Computed values

r²SCAN+rVV10 run on B6As [R-3m], (20-25) surface finished: surface formation energy = 3.2 J m⁻²
r²SCAN run on (111) MnAl₃ surface [I4/mmm, tetragonal] finished: surface formation energy = 1.1 J m⁻²
r²SCAN+rVV10 run on Cs3Hg4 [C2/m], (201) surface finished: surface formation energy = 0.3 J m⁻²
LDA run on (112̄2) TiS surface [P6̄m2, hexagonal] finished: surface formation energy = 2.0 J m⁻²
r²SCAN+rVV10 run on GeSiO4 [P3121], (01-12) surface finished: surface formation energy = 1.1 J m⁻²
r²SCAN+rVV10 run on ZrSnSe3 [Pnma], (101) surface finished: surface formation energy = 0.2 J m⁻²
r²SCAN run on Cu2ZnSiTe3S [Cm], (001) surface finished: surface formation energy = 0.4 J m⁻²
r²SCAN run on (001) Cu₂HgSiTe₂S₂ surface [C2, monoclinic] finished: surface formation energy = 0.3 J m⁻²